Simulation summary

Compound & Symmetry & System & Method & Density of states within about 0.2 eV of the Fermi level [states/eV per atom] & Spin polarisation near the Fermi level [%] & Largest spin moment on one atom [μB] \\
\hline
VPtS₄ & C2/m & sheet, 1 layer thick & rVV10 & 0.280 & 82.73 & 0.971 \\